{"formula": "As4 Cd1 Sn2 Zn1", "sg": "I-4", "xc": "HSE06+D3", "calculated E_gap [eV]": 0.66}
{"formula": "Bi5 Pt2", "sg": "C2/c", "case": "H_i", "xc": "r2SCAN+rVV10", "binding energy for single-H insertion [eV]": -0.35, "excess volume of the cell with one added H atom over the pristine cell [Å^3]": 5.0, "Δμ_tot of the cell upon incorporation of a single H atom [μB]": 0.00}
{"formula": "Dy1 O3 Rh1", "sg": "Pnma", "xc": "the study of doping limits (r2SCAN, against HSE06's band edges)", "n-type doping limit below the conduction band minimum [eV]": 0.614, "p-type doping limit relative to the valence band maximum [eV]": -1.21}
{"formula": "Ca7 N6 Sn1", "sg": "Ibam", "case": "Ni_Sn", "xc": "r2SCAN, against HSE06's band edges", "donor transition level below the conduction band minimum [eV]": 1.28, "acceptor level above the VBM [eV]": 1.60, "energy separation between the deepest defect level and the nearest band edge [eV]": 0.80}
{"formula": "F10 Tl4 Zn3", "sg": "I4/mmm", "xc": "r2SCAN+rVV10", "net magnetic moment μ [Bohr magnetons per atom]": 0.00}
{"formula": "Co1 Ir17 Mg36", "sg": "P4/mmm", "xc": "r2SCAN", "remark": "with spin-orbit coupling", "energy above the lowest-energy combination of other phases [meV per atom]": 41}
{"formula": "Ge1 Te4 Zn2", "sg": "I-42m", "xc": "the study of doping limits (r2SCAN, against HSE06's band edges)", "n-type doping limit below the conduction band minimum [eV]": 0.11, "p-type doping limit relative to the valence band maximum [eV]": 0.15, "larger of the n-type and p-type doping limits [eV]": 0.15}
{"formula": "Mg8 S24 Sr1 Zn15", "sg": "P1", "xc": "r2SCANh", "bandgap calculated with spin–orbit coupling (SOC) [eV]": 3.82, "density [g cm⁻³]": 3.33, "energy above the lowest-energy combination of other phases [meV per atom]": 47}
{"formula": "Au1 Ti6 Zn1", "sg": "Pm-3", "xc": "r2SCAN+rVV10", "shear elastic modulus [GPa]": 70, "Young's modulus [GPa]": 180}
{"formula": "Ag32 Se32 Sn7 W1", "sg": "Cm", "xc": "r2SCAN+rVV10", "density [g cm⁻³]": 6.67, "energy above the lowest-energy combination of other phases [meV per atom]": 59, "crystal binding energy relative to isolated atoms [eV per atom]": 3.24}
{"formula": "Li1 Te6 Zr3", "sg": "P-3m1", "xc": "r2SCAN+D4", "ΔHf [eV per atom]": -1.09}
{"formula": "Al3 B1 C1", "sg": "P63/mmc", "xc": "r2SCAN", "mean atomic volume [Å^3/atom]": 12.0}
{"formula": "Cr2GaC MAX phase", "sg": "P63/mmc", "case": "(10-10) surface, no spin", "xc": "r2SCAN", "work function [eV]": 4.36}
{"formula": "Li5Nb7S14", "sg": "C2/c", "xc": "r2SCAN", "bulk modulus B0 [GPa]": 71}
{"formula": "Hf2 Mg7 Ni2", "sg": "Cmmm", "case": "(010)-oriented surface, slab: large", "xc": "RPBE", "RPBE adsorption energy of H [eV]": -0.11}
{"formula": "As4 Be1 Ge2 Mg1", "sg": "I-4", "xc": "r2SCAN", "density [g cm⁻³]": 4.48, "energy above the lowest-energy combination of other phases [meV per atom]": 45, "crystal binding energy relative to isolated atoms [eV per atom]": 3.35}